Calculated properties

We ran SOGGA on tetragonal TiZn2Si (space group P4/mmm, No. 123) (under biaxial strain of -2% in the (001) plane) (remark: without LO-TO splitting) and found that its top zone-centre optical mode is 384 1/cm.
When trigonal MgIr2Sn2 (space group P-3m1, No. 164) is calculated with r2SCAN meta-GGA (remark: without LO-TO splitting), the top zone-centre optical mode is 298 1/cm.